According to r2SCAN molecular dynamics, one impact of a neutral 6.8 eV Xe atom on clean (111) surface of platinum (angle to normal: 30°, impact parameters: 1.38 Å and 1.69 Å (two top-layer Pt atoms), slab temperature: 0 K) (remark: one trajectory, not a mean) has a greatest depth of the Xe (below the host's highest atom, negative above it) of -1.62 Å, a closest approach of the projectile to any Pt atom of 2.22 Å and a greatest recoil energy of any of the slab's Pt atoms of 1.35 eV.